Computed values

Compound, Case, Method, Remark, Result
bare MgO(100), "F atom (bonded to Mo, and to Mg of the surface; one of 4 alike) of intact adsorbed MoF6, coverage 0.71 per nm²", PBEsol ΔSCF on r2SCAN+rVV10 geometries, "its lab check passed, but had no case like this; a bond of the surface opens; less sure, as electrons probably drifted into a level that the hole pulls down", "core-level F 1s binding energy (from the vacuum level of the adsorbate-free surface, calibrated to one measured line) 689.87 eV"
hydroxyl-covered monoclinic HfO₂(1̄11) with OH densities of 2.3 nm⁻² (terminal) and 2.3 nm⁻² (bridging), "F atom (bonded to Hf of the surface; accepting an H bond from O) of reacted SiMe3F (split into C3H9Si (on O) and F (on Hf)), coverage 0.76 per nm²", HSE06 ΔSCF on r2SCAN+rVV10 geometries, "its lab check passed, but had no case like this; other products may be lower", "core-level F 1s binding energy (from the vacuum level of the adsorbate-free surface, calibrated to one measured line) 689.15 eV"
hydroxylated monoclinic ZrO₂(1̄11) surface (4.5 bridging OH/nm²), "F atom (bonded to S; one of 5 alike) of intact adsorbed SF6, coverage 0.75 per nm²", HSE06 ΔSCF on r2SCAN+rVV10 geometries, "its lab check passed, but had no case like this; less sure, as electrons probably drifted into a level that the hole pulls down", "core-level F 1s binding energy (from the vacuum level of the adsorbate-free surface, calibrated to one measured line) 693.99 eV"
clean (001)-oriented C54 TiSi₂ surface, "F atom (bonded to C) of intact adsorbed CF, coverage 0.64 per nm²", r2SCAN ΔSCF on r2SCAN+rVV10 geometries, "its lab check passed, but had no case like this; the thin slab distorts; the surface is metastable, as it has a lower form; at best metastable, as a reacted form is lower", "core-level F 1s binding energy (from the Fermi level, calibrated to one measured line) 685.48 eV"
low-cristobalite SiO₂ (101) facet carrying trimethylsilyloxy groups at 2.4/nm² and OH at 2.4/nm², "F atom (bonded to Ta) of intact adsorbed TaF5, coverage 0.61 per nm²", r2SCAN ΔSCF on r2SCAN+rVV10 geometries, "its lab check passed, but had no case like this; one of several forms of this termination", "core-level F 1s binding energy (from the vacuum level of the adsorbate-free surface, calibrated to one measured line) 691.52 eV"